First-principles data

We ran r2SCAN+rVV10 on rhombohedral Ta9Te4 in R-3m and found that its atomic volume is 23.2 A^3/atom. We ran HSE on cubic O12Si3Sr3Tb2 in Ia-3d and found that its atomic volume is 13.4 A^3/atom.